Calculated properties

Ga2Ag3, (0001)-oriented film, ~11 Å thick, outermost Ga replaced by Al | HSE06 | calculated band gap 0.0 eV
Sn3RhLa(100) slab in I4mm, 4.7 Å thick layer | HSE06 | calculated band gap 0.0 eV
RhTi2 in I4/mmm | PBEsol+DMFT | calculated band gap 0.0 eV [observed: RhTi2 (phase not stated): band gap = 0 eV (a metal, no gap)]
AlIn4Mg5(110) slab in P4/mmm, 4.5 Å thick layer | PBEsol | calculated band gap 0.0 eV
Li2CaBr4 in C2/m, (110) surface, 8.1 Å film | HISS | calculated band gap 6.1 eV
ZnHgMgTe3(010) slab in Cm, 4.5 Å thick layer | HSE06 | calculated band gap 2.8 eV
Ni2Co2Pt3FePd2 in I4mm | PBEsol+DMFT | calculated band gap 0.0 eV
Zr2HfC3 in I4/mmm | PBEsol | calculated band gap 0.0 eV
CuYSrS3(010) slab in P21/m, 5.8 Å thick layer | HISS | calculated band gap 2.5 eV
Ge2Si3(001) slab in C2/c, slab thickness 12.4 Å, H-passivated | PBEsol | calculated band gap 1.0 eV
GaCo5BC in Imm2 | PBEsol | calculated band gap 0.0 eV
Sc5RhIn4 in P4/mmm | r2SCAN | calculated band gap 0.0 eV
AgBS2, (100)-oriented film, around 13 Å in thickness, indices relative to the ordered structure's axes, outermost S exchanged for Te | PBEsol+D3(BJ) | calculated band gap 1.1 eV
yttrium orthoscandate (YScO3) in Pnma | r²SCAN+D3(BJ) | calculated band gap 5.1 eV [observed: YScO3 (phase not stated): band gap = 5.8 eV (film, co-sputtered on Ge)]
PtTiSe4 in C2/m, 2D sheet, number of layers: 1 | HSE06+D3 | calculated band gap 1.2 eV
ScMoO4F in C2/m, (001) surface, 14.8 Å film | LDA | calculated band gap 3.7 eV